Computed values

* wurtzite GaN (P63mc), Ca on Ga's site next to Ca on Ga's site, charge -1, spin 1/2, about Cs symmetry, nucleus: Ga with 4 N at 1.91 to 1.94 Å, 1.91 Å from the atom with the most spin, mean of 2 alike: hybrid DFT (HSE06) C_Q(⁶⁹Ga) 12.2 MHz, EFG asymmetry parameter η 0.38, net unpaired spin inside the atomic Voronoi polyhedron -0.006 electrons, PAW-sphere s spin population of the atom -0.006 electrons, local p-channel spin population (PAW-sphere projection) -0.013 electrons, atomic d spin population ρ_d (PAW sphere) 0.010 electrons